First-principles data

| Formula | System | Method | Remark | Result |
|---|---|---|---|---|
| reaction 7 AlH3(N(CH3)3)(g) + 3 [CuCl]3(g) → Cu9Al4(s) + 3 AlCl3(g) + 7 N(CH3)3(g) + 21/2 H2(g) | - | rev-vdW-DF2 | this method missed its lab check, putting depositions too far uphill | electronic reaction energy -13.74 eV; reaction free energy with each gas at 1 bar (200 °C) -19.69 eV; reaction free energy with each gas at 1 bar (300 °C) -20.84 eV; reaction free energy with each gas at 1 bar (400 °C) -22.01 eV |
| P-substituted zinc blende Al0.67Sc0.33N (4.17% of anion sites) | cell and ions relaxed to zero stress, single Al32Sc16P2N46 SQS cell | HSE06 on r²SCAN+rVV10 geometries | not checked against measurements | highest filled level relative to the wurtzite phase's (aligned at the anions) -0.27 eV; lowest empty level relative to the wurtzite phase's (aligned at the anions) -0.46 eV |